DFT results

Task: estimate the PBEsol ΔSCF on r2SCAN+rVV10 geometries result for a C atom (bonded to 2 C and O, and to Ta of the surface) of intact adsorbed acetylacetone (enol) on bare cubic TaN(100), distorted (coverage 0.65 per nm²) (remark: not checked against measurements; the thin slab distorts; the surface is metastable, as it has a lower form; the slab is probably too thin, so it may be 0.4 eV off; at best metastable, as a reacted form is lower).
Answer: core-level C 1s binding-energy shift (relative to C bonded to O and 2 C in gaseous Hacac, 1.31, 1.38 and 1.49 Å from its heavy neighbours, after adding the adsorbate-free surface's work function) -3.56 eV

Task: estimate the r2SCAN ΔSCF on r2SCAN+rVV10 geometries result for a C atom (in C6H16NSi; bonded to 3 H and Si; one of 2 alike) of the adsorbed product of the step O-H* + SiMe3(NEt2) → O-SiMe2(NEt2)* + CH4 on silanol-terminated SiO₂ (α-cristobalite, (101) face) with 4.9 single ≡Si–OH sites per nm² (at a coverage of 0.61/nm²) (remark: not checked against measurements; the product may have lower forms).
Answer: core-level C 1s binding-energy shift (relative to C bonded to 3 H and Si in gaseous SiMe3(NEt2)) 0.42 eV, initial-state part of the C 1s shift (relative to C bonded to 3 H and Si in gaseous SiMe3(NEt2)) 0.91 eV and final-state (screening) part of the C 1s shift (relative to C bonded to 3 H and Si in gaseous SiMe3(NEt2)) -0.49 eV

Task: estimate the RPBE ΔSCF on r2SCAN+rVV10 geometries result for a C atom (bonded to 2 H and 2 C) of intact adsorbed 3-hexyne on bare Ru(0001) (coverage 0.99 per nm²) (remark: not checked against measurements).
Answer: core-level C 1s binding-energy shift (relative to C bonded to 2 H and 2 C in gaseous hexyne, after adding the adsorbate-free surface's work function) -1.67 eV

Task: estimate the HSE06 ΔSCF on r2SCAN+rVV10 geometries result for a C atom (in C2H3O2; bonded to 2 O and C) of reacted acetic acid (split into C2H3O2 (on Mg) and H (on O)) on clean MgO(100) slab (at a coverage of 0.71/nm²) (remark: not checked against measurements; other products may be lower; less sure, as electrons probably drifted into a level that the hole pulls down).
Answer: C 1s binding energy shift relative to C bonded to 2 O and C in gas-phase AcOH -2.36 eV

Task: estimate the r2SCAN ΔSCF on r2SCAN+rVV10 geometries result for a C atom (in C3H7Cl2Si; bonded to 2 H and 2 C) of reacted Si(nPr)Cl3 (split into C3H7Cl2Si (on O) and Cl (on Hf)) on amorphous HfO₂ with 6.7 OH groups/nm² (at a coverage of 0.84/nm²) (remark: not checked against measurements; one small patch, and a learned potential made the glass; other products may be lower).
Answer: core-level C 1s binding-energy shift (relative to C bonded to 2 H and 2 C in gaseous Si(nPr)Cl3) -1.46 eV, initial-state part of the C 1s shift (relative to C bonded to 2 H and 2 C in gaseous Si(nPr)Cl3) -0.76 eV and final-state (screening) part of the C 1s shift (relative to C bonded to 2 H and 2 C in gaseous Si(nPr)Cl3) -0.70 eV

Task: estimate the RPBE ΔSCF on r2SCAN+rVV10 geometries result for a C atom (bonded to 3 H and Al) of intact adsorbed AlMe3 on bare NiSi(010), in the setting Pnma, whose b is the shortest axis (coverage 0.89 per nm²) (remark: not checked against measurements; the thin slab distorts; the surface is metastable, as it has a lower form; at best metastable, as a reacted form is lower).
Answer: C 1s core-electron binding energy shift (ΔCEBE) relative to C attached to 3 H and Al in an isolated Al(CH3)3 molecule, once the adsorbate-free surface's work function is added -1.42 eV

Task: estimate the r2SCAN ΔSCF on r2SCAN+rVV10 geometries result for a C atom (in CHO2; bonded to 2 O, and to 2 Ru of the surface) of reacted HCOOH (split into CHO2 (on Al and Ru) and H (on Ru)) on bare RuAl(110) (coverage 1.00 per nm²) (remark: not checked against measurements; other products may be lower).
Answer: C 1s core-level shift relative to C bonded to H and 2 O in gas-phase HCOOH, with the work function of the adsorbate-free surface added -4.41 eV, initial-state part of the C 1s shift (relative to C bonded to H and 2 O in gaseous HCOOH, after adding the adsorbate-free surface's work function) 0.43 eV and final-state (screening) part of the C 1s shift (relative to C bonded to H and 2 O in gaseous HCOOH, after adding the adsorbate-free surface's work function) -4.84 eV

Q: What does r2SCAN ΔSCF on r2SCAN+rVV10 geometries give for a C atom (in C3H8AlO2; bonded to 3 H and C; one of 2 alike) of the adsorbed product of the step O-AlMe(OiPr)* + H2O → O-Al(OH)(OiPr)* + CH4 (earlier: AlMe2(OiPr) monomer binds at O-H and loses Me as CH4) on hydroxylated α-Al₂O₃(0001) surface with 15.3 bridging OH groups per nm² (at a coverage of 0.73/nm²) (remark: not checked against measurements; the product may have lower forms)?
A: The C 1s binding energy minus that of C bonded to 3 H and one C in gaseous AlMe2(OiPr) is -1.27 eV, the initial-state part of the C 1s shift (relative to C bonded to 3 H and C in gaseous AlMe2(OiPr)) is -0.44 eV and the final-state (screening) part of the C 1s shift (relative to C bonded to 3 H and C in gaseous AlMe2(OiPr)) is -0.83 eV.

Q: What does HSE06 ΔSCF on r2SCAN+rVV10 geometries give for a C atom (bonded to H and 2 C, and to Si of the surface) of intact adsorbed acetylacetone (enol) on β-Si₃N₄ (0001) surface without adsorbates (at a coverage of 0.67/nm²) (remark: not checked against measurements; the surface is metastable, as it has a lower form; at best metastable, as a reacted form is lower)?
A: The C 1s CLS vs. gaseous acetylacetone (C site bonded to H and 2 C) is 0.86 eV.

Q: What does PBEsol ΔSCF on HSE06 geometries give for a C atom (bonded to 4 Si at 1.85 to 1.92 Å; 3.1 Å from the defect's centre; 5.3 Å into the 4H-SiC from the interface) at a C vacancy (charge +2; 3.8 Å into the 4H-SiC from the interface) in a stack of 4H-SiC(112̄0)/SiO₂ interface structure (remark: atoms' shifts narrowly missed their lab check; one small model of the interface)?
A: The ΔBE(C 1s) vs. the interior average of defect-free 4H-SiC is 0.96 eV, the initial-state term of the C 1s XPS chemical shift, measured from the mean peak position within the 4H-SiC of the defect-free model is 1.10 eV and the screening contribution to the C 1s binding-energy shift, referenced to the average peak position inside the 4H-SiC without the defect is -0.14 eV.

Q: What does RPBE ΔSCF on r2SCAN+rVV10 geometries give for a C atom (bonded to 2 H, C and S) of intact adsorbed EtSH on bare Mo(110) (coverage 0.89 per nm²) (remark: not checked against measurements; at best metastable, as a reacted form is lower)?
A: The core-level C 1s binding-energy shift (relative to C bonded to 2 H, C and S in gaseous EtSH, after adding the adsorbate-free surface's work function) is -1.88 eV.

Q: What does PBEsol ΔSCF on r2SCAN+rVV10 geometries give for a C atom (bonded to 3 H and C; one of 2 alike) of intact adsorbed iPrOH on (2×2)-O_fcc/Ir(111) at θ_O = 0.25 (at a coverage of 0.98/nm²) (remark: not checked against measurements; the hole is probably overscreened in this small cell)?
A: The core-level C 1s binding-energy shift (relative to C bonded to 3 H and C in gaseous iPrOH, after adding the adsorbate-free surface's work function) is -0.26 eV.